DFT results

We ran r2SCAN+SOC on MgZn5Te6 (space group P-31m) (remark: doubtful: the cell and its end members may not have kept one structure) and found that its energy of mixing ΔE$_{mix}$ (reference states: MgTe and ZnTe, both in space group P63/mmc) is 13.41 meV atom⁻¹.